First-principles data

Within r²SCAN, the (10-14) surface of Mn4Co5Ga (R-3m) is found to have a work function Φ of 4.1 eV.
The (211) surface of In5Bi3 (I4/mcm) was studied in r²SCAN+rVV10, where its work function Φ equals 4.2 eV.
Within r²SCAN, the (105) surface of MgNi2Si2 (I4/mmm) (no spin) is found to have a work function Φ of 4.2 eV.
Within r²SCAN+rVV10, the (20-21) surface plane of hexagonal Hf3 Sn1 (P63/mmc) is found to have a work function Φ of 4.2 eV.
Within r²SCAN, the (100) surface plane of tetragonal Co2 La2 Mg1 (P4/mbm) is found to have a work function Φ of 2.2 eV.
The (001) surface of Co3Ge4 (C2/m) was studied in r²SCAN, where its work function Φ equals 4.2 eV.
Within PBEsol, the (041) surface plane of CrB-type HfAl (Cmcm) is found to have a work function Φ of 4.4 eV.
The (310) surface plane of tetragonal N4 Zr5 (I4/m) was studied in r²SCAN, where its work function Φ equals 2.7 eV.